Computed values

RPBE predicts that Si diffusion along the Σ5(310)[001] symmetric tilt GB in bcc W (remark: the same calculation in r2SCAN missed its lab check) has an energy of the substitutional Si above the most stable state of Si there of 0.08 eV and an energy of the Si interstitial or interstitialcy above the most stable state of Si there of 0.00 eV.

DFT-r2SCAN predicts that Si diffusing along the (10-12)[1-210] STGB of hcp Ru (remark: this method missed its lab check) has an energy of the substitutional Si above the most stable state of Si there of 0.00 eV, an energy of the pair of substitutional Si and a vacancy on Ru sites above the most stable state of Si there of 1.21 eV and an energy of the Si interstitial or interstitialcy above the most stable state of Si there of 2.83 eV.